crystal	space group	system	theory	remark	ΔE<sub>f</sub> [eV]
Mn<sub>2</sub>RuC<sub>6</sub>N<sub>6</sub>	P-31m	neutral hydrogen at an interstitial site (H<sub>i</sub>), relative to the pure elements, supercell of 30 atoms	DFT-HSE06	-	1.47
Sc<sub>10</sub>Ga<sub>3</sub>Bi<sub>3</sub>	P-62m	neutral bismuth vacancy (V<sub>Bi</sub>), relative to the pure elements, supercell of 32 atoms	SevenNet-0 (machine-learned potential)	-	2.39
Pt<sub>6</sub>Ga<sub>8</sub>Si	R-3	neutral platinum vacancy (V<sub>Pt</sub>), relative to the pure elements, supercell of 30 atoms	N12	doubtful: it includes the strain energy of another functional's geometry	2.18
Y<sub>4</sub>Ru<sub>3</sub>Rh	P4/mmm	neutral ruthenium vacancy (V<sub>Ru</sub>) (site 1 of 3), relative to the pure elements, supercell of 32 atoms	DFT-HSE06	doubtful: it includes the strain energy of another functional's geometry	1.21
NbTi<sub>5</sub>Si<sub>6</sub>	Immm	neutral titanium vacancy (V<sub>Ti</sub>) (site 2 of 3), relative to the pure elements, supercell of 24 atoms	DFT-r2SCAN	-	1.86
Ta<sub>2</sub>Mo<sub>2</sub>Se<sub>5</sub>Te<sub>3</sub>	P3m1	neutral tantalum antisite on the molybdenum site (Ta<sub>Mo</sub>) (next to 6 Se), relative to the pure elements, supercell of 36 atoms	DFT-r2SCAN	doubtful: it includes the strain energy of another functional's geometry	-0.74
Zn<sub>7</sub>S<sub>4</sub>Se<sub>3</sub>	R3	neutral sulfur vacancy (V<sub>S</sub>) (site 2 of 2), relative to the pure elements, supercell of 28 atoms	DFT-r2SCAN	-	4.11
RbMgH<sub>2</sub>F	P4/mmm	neutral magnesium vacancy (V<sub>Mg</sub>), relative to the pure elements, supercell of 40 atoms	DFT-HSE06	doubtful: it includes the strain energy of another functional's geometry	6.84
MgNiZn<sub>11</sub>	P-1	neutral oxygen at an interstitial site (O<sub>i</sub>), relative to the pure elements, supercell of 26 atoms	MS-B86bl	doubtful: it includes the strain energy of another functional's geometry	-1.31
Ba<sub>2</sub>PdCuP<sub>2</sub>	P-6m2	neutral palladium vacancy (V<sub>Pd</sub>), relative to the pure elements, supercell of 24 atoms	DFT-r2SCAN	-	1.22
Sr2AgCu3P4	P-4m2	neutral Ag interstitial, 30-atom cell, from the pure elements	DFT-r2SCAN	-	2.07
V<sub>4</sub>Mo<sub>3</sub>	R-3m	neutral vanadium vacancy (Vac<sub>V</sub>) (site 1 of 2), 28-atom supercell, V-rich conditions	PET-MAD-S 1.6 (machine-learned potential)	-	3.61
Au3Ag7Sn	P3m1	neutral Au-on-Ag antisite (next to 7 Ag, 2 Au and 2 Sn), 33-atom cell, from the pure elements	PET-OMat-S (machine-learned potential)	-	-0.14
MgZnO2	P-421m	neutral O vacancy (next to 3 Mg and 1 Zn), 32-atom cell, from the pure elements	DFT (LDA)	doubtful: it includes the strain energy of another functional's geometry	5.61
La<sub>2</sub>Ni<sub>3</sub>P<sub>4</sub>	P-4m2	neutral nickel vacancy (V<sub>Ni</sub>) (site 2 of 3), relative to the pure elements, supercell of 36 atoms	DFT-HSE06	doubtful: it includes the strain energy of another functional's geometry	1.24
RhIn<sub>6</sub>	P4/mmm	neutral indium vacancy (V<sub>In</sub>) (site 1 of 3), 28-atom supercell, Rh-rich conditions	SevenNet-l3i5 (machine-learned potential)	doubtful: it relaxed to a cell whose proportions differ from the given one's by over 8%	0.04
Hf<sub>4</sub>TiS<sub>10</sub>	P-3m1	neutral sulfur vacancy (V<sub>S</sub>) (site 3 of 5), relative to the pure elements, supercell of 45 atoms	r2SCAN+D3(BJ)+SOC	doubtful: it includes the strain energy of another functional's geometry	4.53
Mo<sub>6</sub>PtGa	Pm-3	neutral platinum vacancy (V<sub>Pt</sub>), relative to the pure elements, supercell of 32 atoms	PET-MAD-S 1.6 (machine-learned potential)	-	4.08
La<sub>2</sub>GeMoO<sub>8</sub>	I-4	neutral oxygen vacancy (V<sub>O</sub>) (next to 1 Mo), relative to the pure elements, supercell of 24 atoms	DFT-HSE06	doubtful: it includes the strain energy of another functional's geometry	4.83
Ta<sub>3</sub>Ge<sub>2</sub>	P4/mbm	neutral carbon at an interstitial site (C<sub>i</sub>), 30-atom supercell, Ge-rich conditions	DFT-r2SCAN	-	0.73
Ba<sub>3</sub>SrMg<sub>4</sub>	P4/mmm	neutral magnesium vacancy (V<sub>Mg</sub>) (14-fold site), relative to the pure elements, supercell of 32 atoms	r2SCAN+rVV10+SOC	doubtful: it includes the strain energy of another functional's geometry	0.63
YCu<sub>4</sub>Ga	Cmmm	neutral yttrium vacancy (V<sub>Y</sub>), relative to the pure elements, supercell of 36 atoms	DFT-r2SCAN	-	3.62
Ca<sub>2</sub>Mg<sub>3</sub>Zn	R-3m	neutral oxygen at an interstitial site (O<sub>i</sub>), relative to the pure elements, supercell of 24 atoms	DFT-PBEsol	doubtful	-4.70
Hf<sub>3</sub>VFe<sub>8</sub>	R3m	neutral vanadium antisite on the hafnium site (next to 12 Fe, 1 Hf and 3 V), relative to the pure elements, supercell of 36 atoms	DFT-r2SCAN	doubtful	1.36
Pb<sub>4</sub>Sn<sub>2</sub>S<sub>3</sub>Se<sub>3</sub>	Pmm2	neutral sulfur vacancy (V<sub>S</sub>) (site 1 of 3), relative to the pure elements, supercell of 24 atoms	DFT-r2SCAN	-	2.32
Ti<sub>4</sub>CoCu<sub>3</sub>	I4mm	neutral titanium antisite on the copper site (Ti<sub>Cu</sub>) (next to 4 Co, 4 Cu and 6 Ti), relative to the pure elements, supercell of 32 atoms	rev-vdW-DF2	doubtful: it includes the strain energy of another functional's geometry	0.81
Cu<sub>2</sub>ZnSiSSe<sub>3</sub>	P1	neutral selenium vacancy (V<sub>Se</sub>) (site 1 of 2), relative to the pure elements, supercell of 40 atoms	DFT-r2SCAN	-	3.02
BaEuFe2O5	P4/mmm	neutral O interstitial, 36-atom cell, from the pure elements	DFT-r2SCAN	not the ground state	-2.06
InMnVF<sub>6</sub>	P312	neutral fluorine vacancy (Vac<sub>F</sub>), relative to the pure elements, supercell of 27 atoms	DFT-r2SCAN	doubtful: the cells may be in different spin or electronic states, so their differences needn't come from the stated change	4.45
NbRu<sub>5</sub>NiAl<sub>5</sub>	I-4m2	neutral nitrogen at an interstitial site (N<sub>i</sub>), relative to the pure elements, supercell of 24 atoms	GAM	doubtful: it includes the strain energy of another functional's geometry	2.95
Cd<sub>5</sub>SeTe<sub>4</sub>	I-4m2	neutral cadmium self-interstitial (Cd<sub>i</sub>), relative to the pure elements, supercell of 30 atoms	DFT-PBEsol	doubtful: it relaxed to a cell whose proportions differ from the given one's by over 8%	1.67
Cd<sub>5</sub>ZnSTe<sub>5</sub>	Pmm2	neutral sulfur self-interstitial (S<sub>i</sub>), relative to the pure elements, supercell of 24 atoms	r2SCAN+rVV10	-	0.77